Within ωB97X-D3(BJ), gaseous La(NH2)(NEtMe)2⁺ (doublet, cation of: amidobis(ethylmethylamido)lanthanum) is found to have a Hirshfeld charge on the La atom of 0.91 e, a Hirshfeld charge on the amido ligand of -0.25 e, a least positive Hirshfeld charge on one ethylmethylamido ligand of -0.07 e, a most positive Hirshfeld charge on one ethylmethylamido ligand of 0.41 e, a Hirshfeld spin population on the La atom of 0.02 and a Hirshfeld spin population on the amido ligand of 0.02.